We ran r2SCAN meta-GGA on the (101) surface of TaSn2 [I4/mcm] (4.3 Å film) (remark: doubtful: the cells may differ in a second way, such as a distortion that only some of them made, so their differences needn't come from the stated change) and found that its work function is 4.40 eV.
When the (100) BaAl2Sn2 surface [#129] (film 5.1 angstroms in thickness) is calculated with r2SCAN+SOC, the work function is 3.77 eV.